First-principles data

[r2SCAN] Ge3 Mn1 Pt4 Sr2 in No. 115: number of electrons in occupied 4p states per Ge atom = 3.1, E_F-referenced center of mass of the occupied Ge 4p partial DOS = -3.69 eV
[r2SCAN] Zr4MoIn3 in P4/mmm: number of electrons in occupied 4d states per Zr atom = 3.1, E_F-referenced center of mass of the occupied Zr 4d partial DOS = -1.82 eV, number of electrons in occupied 4d states per Mo atom = 5.4, E_F-referenced center of mass of the occupied Mo 4d partial DOS = -1.76 eV, number of electrons in occupied 5s states per In atom = 1.1, E_F-referenced center of mass of the occupied In 5s partial DOS = -6.22 eV
[r2SCAN] B1 Ca1 Ni2 Rh1 in No. 123: number of electrons in occupied 3d states per Ni atom = 8.9, E_F-referenced center of mass of the occupied Ni 3d partial DOS = -1.90 eV, number of electrons in occupied 4d states per Rh atom = 8.5, E_F-referenced center of mass of the occupied Rh 4d partial DOS = -2.73 eV, number of electrons in occupied 2p states per B atom = 2.8, E_F-referenced center of mass of the occupied B 2p partial DOS = -4.38 eV
[r2SCAN] Ag1 O6 U1 V1 in No. 14: number of electrons in occupied 3d states per V atom = 2.9, VBM-referenced center of mass of the occupied V 3d partial DOS = -3.88 eV, number of electrons in occupied 2p states per O atom = 4.6, VBM-referenced center of mass of the occupied O 2p partial DOS = -2.92 eV
[r²SCAN+U] F6 Mn1 Sn1 in No. 149: number of electrons in occupied 2p states per F atom = 5.6, VBM-referenced center of mass of the occupied F 2p partial DOS = -4.02 eV
[r2SCAN] Ag1 Ba2 O6 Pt1 in No. 87: number of electrons in occupied 4d states per Ag atom = 9.4, E_F-referenced center of mass of the occupied Ag 4d partial DOS = -3.27 eV, number of electrons in occupied 5p states per Ba atom = 5.9, E_F-referenced center of mass of the occupied Ba 5p partial DOS = -10.99 eV, number of electrons in occupied 5d states per Pt atom = 7.1, E_F-referenced center of mass of the occupied Pt 5d partial DOS = -5.27 eV
[r²SCAN+rVV10] Cl6 In1 K1 Pa1 in No. 163: number of electrons in occupied 5f states per Pa atom = 1.8, VBM-referenced center of mass of the occupied Pa 5f partial DOS = -1.57 eV, number of electrons in occupied 3p states per Cl atom = 5.4, VBM-referenced center of mass of the occupied Cl 3p partial DOS = -4.10 eV
[r2SCAN] Al1 F6 Rb1 Tl2 in No. 166: number of electrons in occupied 3p states per Al atom = 0.5, VBM-referenced center of mass of the occupied Al 3p partial DOS = -3.81 eV, number of electrons in occupied 2p states per F atom = 5.7, VBM-referenced center of mass of the occupied F 2p partial DOS = -2.40 eV
[r²SCAN+rVV10] Ir2 Sb3 Sr3 in No. 63: number of electrons in occupied 5d states per Ir atom = 8.4, E_F-referenced center of mass of the occupied Ir 5d partial DOS = -2.38 eV, number of electrons in occupied 5s states per Sb atom = 1.7, E_F-referenced center of mass of the occupied Sb 5s partial DOS = -9.74 eV, number of electrons in occupied 5p states per Sb atom = 3.9, E_F-referenced center of mass of the occupied Sb 5p partial DOS = -3.12 eV
[r2SCAN] Hf5Ge3N in P63/mcm: number of electrons in occupied 2p states per N atom = 4.1, E_F-referenced center of mass of the occupied N 2p partial DOS = -4.90 eV
[r2SCAN] Ge1 Mn1 Yb1 in No. 189: number of electrons in occupied 5d states per Yb atom = 2.0, E_F-referenced center of mass of the occupied Yb 5d partial DOS = -3.34 eV, number of electrons in occupied 4f states per Yb atom = 13.7, E_F-referenced center of mass of the occupied Yb 4f partial DOS = -0.46 eV, number of electrons in occupied 3d states per Mn atom = 5.4, E_F-referenced center of mass of the occupied Mn 3d partial DOS = -3.42 eV
[r²SCAN+U] Ba9 Ca3 Fe8 La4 O30 in No. 1: number of electrons in occupied 3d states per Fe atom = 5.8, VBM-referenced center of mass of the occupied Fe 3d partial DOS = -5.02 eV, number of electrons in occupied 2p states per O atom = 5.2, VBM-referenced center of mass of the occupied O 2p partial DOS = -2.06 eV